First-principles data

DFT (r2SCAN) predicts that a (103)-oriented surface of Mg₂RhAg (space group P4/mmm) has a work function of 3.85 eV.
DFT (r2SCAN) gives a (011̄2)-oriented surface of Li₂Zn₃Ga (space group R3̄m) a work function of 3.86 eV.
DFT (r2SCAN) predicts that the (211) surface of MoSi2-type Au2Al (space group I4/mmm) has a work function of 4.65 eV.
DFT (PBEsol) gives a (110)-oriented surface of MoZn₇ (space group Fm3̄m) a work function of 4.37 eV.
DFT (r2SCAN) predicts that the (411) surface of tetragonal Mo5Si3 (space group I4/mcm) has a work function of 4.35 eV.
DFT (r2SCAN) predicts that a (303̄2)-oriented surface of DyRhBi (space group P6̄2m) has a work function of 3.71 eV.
DFT (r2SCAN) gives a (201)-oriented surface of Zr₅Te (space group C2/m) a work function of 3.41 eV.
r²SCAN+rVV10 gives the (100) surface of CuIn5O8 (space group F-43m) a work function of 4.10 eV.
DFT (r2SCAN) predicts that a (010)-oriented surface of Y₅Ni₂Te₂ (space group Cmcm) (spin polarisation off) has a work function of 2.71 eV.
DFT (PBEsol) gives a (101̄1)-oriented surface of Ti₅Si₃C (space group P6₃/mcm) a work function of 3.70 eV.
DFT (r2SCAN) gives a (100)-oriented surface of Sr₂PdSn₆ (space group Cmce) a work function of 2.92 eV.
DFT (r2SCAN) gives the (100) surface of ThGe (space group Fm-3m) a work function of 3.90 eV.